Mo3Si (No. 223), Ta dissolved, chemical potentials bounded by the elemental phases or spontaneous vacancy formation, competing compounds not considered by PBEsol on r2SCAN geometries (remark: the same calculation in r2SCAN missed its lab check; this route is in doubt) → activation energy for Mo-vacancy-mediated diffusion at equilibrium under Mo-rich conditions, referenced to the most stable site 5.57 eV, Si-rich equilibrium activation enthalpy of diffusion via V_Mo, with its most stable site as the zero of energy 5.07 eV